Calculated properties

According to PBE0-D3(BJ)/SMD//B3LYP-D4, the aqueous oxidation of the Si-Ge bond of Si(GeH3)2(OH)-GeH3 (a cluster model of SiGe) by H2O2 (3 further explicit waters, etchant at 1 mol/L, an alternative to the lowest path found, multistep oxidation) (remark: this method missed its lab check; ωB97M-V's barriers for Ge and SiGe are far above those from measured etch rates) has a ΔG‡ at 25 °C (maximum rise in G from the reactants or any prior minimum) of 83.6 kJ/mol. At the r²SCAN-D4/SMD//B3LYP-D4 level, H₂PO₄⁻-assisted hydrolysis of the Si–N bond in Si(NH₂)₂F-NHSiH₃ (a silicon nitride cluster model) in aqueous solution (1 M etchant, 3 more waters treated explicitly, associative channel, distinct from the lowest-lying path found) (remark: this method missed its lab check; ωB97M-V's Si-N barriers are far below those from measured etch rates) shows a ΔG‡ at 25 °C (maximum rise in G from the reactants or any prior minimum) of 40.4 kJ/mol. At the LC-ωPBE-D3(BJ)/SMD//B3LYP-D4 level, the aqueous cleavage of the Si-Cl bond of SiH(SiH3)2-Cl (a cluster model of silicon after a halogen's etch) by OH⁻ (3 further explicit waters, etchant at 1 mol/L, direct path with no adduct) (remark: this method missed its lab check; rough, as its top isn't a saddle) shows a ΔG‡ at 25 °C (maximum rise in G from the reactants or any prior minimum) of 41.1 kJ/mol and a lg(k/s⁻¹) per bond from Eyring theory at 25 °C and c(etchant) = 1 mol/L of 5.6. At the LC-ωPBE-D3(BJ)/SMD//B3LYP-D4 level, the aqueous oxidation of the Si-Si bond of SiH2(OH)-Si(GeH3)3 (a cluster model of SiGe) by HO2⁻ (3 extra explicit H2O, [etchant] = 1 M, multistep oxidation pathway) (remark: this method missed its lab check) shows a ΔG‡ at 25 °C (maximum rise in G from the reactants or any prior minimum) of 45.1 kJ/mol and a lg(k/s⁻¹) per bond from Eyring theory at 25 °C and c(etchant) = 1 mol/L of 4.9. According to r²SCAN-D4/SMD//B3LYP-D4, Si–O bond cleavage in Si(OH)F₂-OSi(OH)₃ (a cluster model of SiO₂) by HF₂⁻ in aqueous solution (1 M etchant, 3 more waters treated explicitly, associative channel, distinct from the lowest-lying path found) (remark: this method missed its lab check) has a ΔG‡ at 25 °C (maximum rise in G from the reactants or any prior minimum) of 45.0 kJ/mol. According to ωB97M-V/SMD//B3LYP-D4, the aqueous cleavage of the Si-N bond of Si(NH2)2-NH in the ring Si(NH2)2NH(SiH2NH) (a cluster model of silicon nitride) by HF with H3O⁺ (3 more waters included explicitly, 1 mol dm⁻³ etchant with its components already associated, proceeds associatively) (remark: this method missed its lab check; ωB97M-V's Si-N barriers are far below those from measured etch rates) has a ΔG‡ at 25 °C (maximum rise in G from the reactants or any prior minimum) of 12.7 kJ/mol and a log10 of the per-bond transition state theory rate in s⁻¹ at 25 °C with 1 M preformed etchant complex of 10.6. At the ωB97M-V/SMD//B3LYP-D4 level, the Si–N bond-breaking reaction between HF₂⁻ and a cluster mimicking silicon nitride (SiF₃-N(SiH₃)₂) under aqueous conditions (3 additional explicit water molecules, 1 M etchant, associative mechanism) (remark: this method missed its lab check; ωB97M-V's Si-N barriers are far below those from measured etch rates) shows a ΔG‡ at 25 °C (maximum rise in G from the reactants or any prior minimum) of 26.9 kJ/mol and a lg(k/s⁻¹) per bond from Eyring theory at 25 °C and c(etchant) = 1 mol/L of 8.1. According to r²SCAN-D4/SMD//B3LYP-D4, HBr-induced Ti–N bond rupture in the oxidized titanium nitride surface model Ti(OH)₃-NHTi(OH)₃ under aqueous conditions (3 more waters included explicitly, 1 mol dm⁻³ etchant with its components already associated, metal first takes up the new ligand) (remark: this method missed its lab check; the metal has fewer neighbors than in many solids, so may react far more easily than its film; the metal may hold too few waters; ωB97M-V's barriers on metals are below measured ones; forms with a further bridge, which can be much lower, were left out) has a ΔG‡ at 25 °C (maximum rise in G from the reactants or any prior minimum) of 38.1 kJ/mol and a log10 of the per-bond transition state theory rate in s⁻¹ at 25 °C with 1 M preformed etchant complex of 6.1. According to PBE0-D3(BJ)/SMD//B3LYP-D4, Ge–Si bond cleavage in GeH(SiH₃)₂-SiH₃ (a cluster model of SiGe) by HF₂⁻ in aqueous solution (microsolvated by 3 additional H2O, c(etchant) = 1 mol/L, direct path without an adduct) (remark: this method missed its lab check; ωB97M-V's barriers for Ge and SiGe are far above those from measured etch rates) has a ΔG‡ at 25 °C (maximum rise in G from the reactants or any prior minimum) of 175.0 kJ/mol and a lg(k/s⁻¹) per bond from Eyring theory at 25 °C and c(etchant) = 1 mol/L of -17.9. According to ωB97M-V/SMD//B3LYP-D4, the aqueous cleavage of the Si-Cl bond of Si(OSiH3)(OH)2-Cl (a cluster model of SiO2 with leftover Cl) by acid hydrolysis with H3O⁺ (3 additional explicit water molecules, 1 M etchant, associative mechanism) (remark: this method missed its lab check; probably too high, as the hydronium must stay beside the bond) has a ΔG‡ at 25 °C (maximum rise in G from the reactants or any prior minimum) of 61.2 kJ/mol, a lg(k/s⁻¹) per bond from Eyring theory at 25 °C and c(etchant) = 1 mol/L of 2.1 and a log_10 of the per-bond second-order Eyring rate constant (M⁻¹ s⁻¹) at 25 °C in the dilute limit of 2.1. At the DLPNO-CCSD(T)/CBS//B3LYP-D4 plus ωB97M-V/SMD solvation level, the aqueous cleavage of the Si-Si bond of SiH2(OH)-SiH2OH (a cluster model of silicon) by F⁻ (3 further explicit waters, etchant at 1 mol/L, an alternative to the lowest path found, associative path) (remark: this method missed its lab check) shows a ΔG‡ at 25 °C (maximum rise in G from the reactants or any prior minimum) of 72.7 kJ/mol. At the ωB97M-V/SMD//B3LYP-D4 level, the reaction SiH(SiH₃)₂-SiH₃ + NH₂O⁻ (Si-Si cleavage, aqueous, Si cluster model) (1 M etchant, 3 more waters treated explicitly, associative channel, distinct from the lowest-lying path found) (remark: this method missed its lab check) shows a ΔG‡ at 25 °C (maximum rise in G from the reactants or any prior minimum) of 76.6 kJ/mol. According to PBE0-D3(BJ)/SMD//B3LYP-D4, the aqueous cleavage of the Si-C bond of Si(CH2SiH3)2F-CH2SiH3 (a cluster model of SiC or SiCO) by F⁻ (3 further explicit waters, etchant at 1 mol/L, associative path) (remark: this method missed its lab check) has a ΔG‡ at 25 °C (maximum rise in G from the reactants or any prior minimum) of 162.3 kJ/mol and a lg(k/s⁻¹) per bond from Eyring theory at 25 °C and c(etchant) = 1 mol/L of -15.6. At the LC-ωPBE-D3(BJ)/SMD//B3LYP-D4 level, H₂O₂-mediated oxidation of the Si–Si bond of SiH(GeH₃)(SiH₃)-SiH₃ (a molecular model of SiGe) in water (3 extra explicit H2O, [etchant] = 1 M, multistep oxidation pathway) (remark: this method missed its lab check) shows a ΔG‡ at 25 °C (maximum rise in G from the reactants or any prior minimum) of 153.5 kJ/mol and a lg(k/s⁻¹) per bond from Eyring theory at 25 °C and c(etchant) = 1 mol/L of -14.1. According to ωB97M-V/SMD//B3LYP-D4, the aqueous cleavage of the Si-Si bond of SiH2(OH)-Si(SiH3)2GeH3 (a cluster model of SiGe) by HF (3 further explicit waters, etchant at 1 mol/L, associative path) (remark: this method missed its lab check) has a ΔG‡ at 25 °C (maximum rise in G from the reactants or any prior minimum) of 53.6 kJ/mol, a lg(k/s⁻¹) per bond from Eyring theory at 25 °C and c(etchant) = 1 mol/L of 3.4 and a log_10 of the per-bond second-order Eyring rate constant (M⁻¹ s⁻¹) at 25 °C in the dilute limit of 3.4. At the PBE0-D3(BJ)/SMD//B3LYP-D4 level, Si(OSiH₃)₂(CH₃)–OSiH₃ + HF·H₃O⁺ (aqueous Si–O cleavage, low-k OSG cluster model) (extra explicit H2O: 3, etchant: 1 mol/L, preassociated, pathway: direct, no adduct) (remark: this method missed its lab check) shows a ΔG‡ at 25 °C (maximum rise in G from the reactants or any prior minimum) of 90.1 kJ/mol and a log10 of the per-bond transition state theory rate in s⁻¹ at 25 °C with 1 M preformed etchant complex of -3.0.